First-principles data

[AM05] CuAl2Se4 in I-42m: theoretical bandgap energy = 0.00 eV
[PBEsol] rhombohedral SrPdBi₂O₆ in R3 (remark: doubtful: two programs disagree under PBEsol): orientationally averaged effective hole mass (harmonic average) = 3.264 m_e
[PBEsol] Sn2F3I in Cmcm: formation energy from the elements = -1.88 eV per atom
[r2SCAN] orthorhombic FeIr₅ in Cmmm, +1.2% strain applied along the [100] axis: net spin moment = 0.00 μB per atom